{"compound": "moissanite-6H (silicon carbide)", "system": "(0001) in-plane biaxial strain of +1.5%", "method": "DFT-PBEsol", "computed band gap [eV]": 1.83, "lab value": "unstrained SiC (6H, P63mc): band gap 3.0 eV (300 K)"}
{"compound": "ordered Sc₀.₅Al₀.₂₅Ga₀.₂₅N", "space_group": "P4/mmm", "method": "MS2", "computed band gap [eV]": 0.42}
{"compound": "InFeSeTe", "space_group": "P3m1", "method": "DFT-r2SCAN", "computed band gap [eV]": 0.00}
{"compound": "TaWMo₂As₄", "space_group": "Pmm2", "method": "r²SCAN+rVV10", "computed band gap [eV]": 0.00}
{"compound": "PbSiC₂", "space_group": "P3m1", "system": "at the lattice parameters of SnSiC₂", "method": "GW (G0W0@PBEsol)", "computed band gap [eV]": 1.59}
{"compound": "ordered Cd₀.₅Zn₀.₅S", "space_group": "P4̄m2", "system": "(001) in-plane biaxial strain of +2.25%", "method": "HSE06@PBE", "computed band gap [eV]": 2.51}
{"compound": "Pb₃SnS₂Te₂", "space_group": "P4/mmm", "method": "DFT-HSE06", "computed band gap [eV]": 0.18}
{"compound": "CrMoN₂", "space_group": "R3̄m", "method": "DFT-PBEsol", "remark": "not the ground state", "computed band gap [eV]": 0.00}
{"compound": "ordered Mg₀.₂₅Cd₀.₂₅Zn₀.₅Se", "space_group": "Cm", "method": "HSE06@PBE", "computed band gap [eV]": 2.24}
{"compound": "TaNb₂VO₁₀", "space_group": "P4mm", "method": "DFT-PBE", "computed band gap [eV]": 0.19}
{"compound": "HfZrSnS₆", "space_group": "P3m1", "system": "(0001) in-plane biaxial strain of +1%", "method": "HSE06@PBE", "computed band gap [eV]": 1.76}
{"compound": "ordered Hf₀.₂₅Ti₀.₂₅Zr₀.₅O₂", "space_group": "I4̄2m", "method": "GW (G0W0@PBE)", "computed band gap [eV]": 5.38}
{"compound": "Sn₃Sb₄", "space_group": "P6₃/m", "method": "AM05", "computed band gap [eV]": 0.00}
{"compound": "VNbO₄", "space_group": "P4̄m2", "system": "P = 4 GPa", "method": "DFT-PBEsol", "computed band gap [eV]": 0.00}
{"compound": "ordered In₀.₄Ga₀.₆As", "space_group": "R3m", "system": "(0001) in-plane biaxial strain of +0.75%", "method": "DFT-PBEsol", "computed band gap [eV]": 0.00, "lab value": "In0.4Ga0.6As (alloy, F-43m): band gap 0.9 eV (polycrystal, direct, n-type, extrapolated to 0 K, optical absorption)"}
{"compound": "In2GaN2As", "space_group": "P3m1", "system": "-1% uniaxial strain along [0001]", "method": "DFT-PBEsol", "computed band gap [eV]": 0.00}